tetragonal Mg1 P4 S1 Sc4 in I4/mmm, tetragonal, gap: HSE06, wavelength: 300, period: 82, width: 25, height: 123 by r2SCAN, with independent particles → n (film, λ = 300 nm) 2.49, extinction coefficient κ of the film at a wavelength of 300 nm 1.94